First-principles data

LDA run on monoclinic GeNi3PtSi3 (No. 6), +3% shear strain between [010] and [100] finished: average DOS within approximately ±0.2 eV of the Fermi level = 0.297 states/eV per atom, E(ε) − E(0) = 4.153 meV per atom, shear stress = 3.485 GPa
r²SCAN run on tetragonal C2NbTa (No. 123), +1% biaxial strain in the (110) plane finished: average DOS within approximately ±0.2 eV of the Fermi level = 0.325 states/eV per atom, mean Fermi velocity ⟨v_F⟩ = 8.957 10⁵ m/s
TPSS run on orthorhombic CoGeNi5Si2 (No. 38) finished: average DOS within approximately ±0.2 eV of the Fermi level = 0.492 states/eV per atom
GGA-PBE run on trigonal MoN2Nb (No. 164), -1% uniaxial strain along [0001] finished: average DOS within approximately ±0.2 eV of the Fermi level = 0.382 states/eV per atom
WC run on cubic platinum silicide (PtSi) (No. 198) finished: average DOS within approximately ±0.2 eV of the Fermi level = 0.218 states/eV per atom
GGA-PBE run on NbSiC2 (P3m1) finished: average DOS within approximately ±0.2 eV of the Fermi level = 0.239 states/eV per atom
GGA-PBEsol run on cubic potassium hexachlorotantalate(IV) (K2TaCl6) (No. 225), +2% uniaxial strain along [110] finished: average DOS within approximately ±0.2 eV of the Fermi level = 0.786 states/eV per atom, E(ε) − E(0) = 0.348 meV per atom, uniaxial stress (+ tensile, − compressive) = 0.400 GPa
GGA-PBEsol run on Li2CuN (P3m1), +3% uniaxial strain along [11-20] finished: average DOS within approximately ±0.2 eV of the Fermi level = 0.098 states/eV per atom, E(ε) − E(0) = 2.389 meV per atom, uniaxial stress (+ tensile, − compressive) = 2.703 GPa
GGA-PBEsol run on orthorhombic N4NbTiZr2 (No. 47) finished: average DOS within approximately ±0.2 eV of the Fermi level = 0.393 states/eV per atom
GGA-PBE run on hexagonal Al2CdO6Sn (No. 187), at 9 GPa finished: average DOS within approximately ±0.2 eV of the Fermi level = 0.107 states/eV per atom
GGA-PBEsol run on orthorhombic Mo2NbW2 (No. 42), -1.5% biaxial strain in the (001) plane finished: average DOS within approximately ±0.2 eV of the Fermi level = 0.468 states/eV per atom, E(ε) − E(0) = 10.90 meV per atom, half-trace of the in-plane stress tensor (compression negative) = -7.294 GPa
GGA-PBE run on C15 Cr2Nb, +2% biaxial strain in the (001) plane finished: average DOS within approximately ±0.2 eV of the Fermi level = 1.090 states/eV per atom, E(ε) − E(0) = 7.008 meV per atom, half-trace of the in-plane stress tensor (compression negative) = 4.301 GPa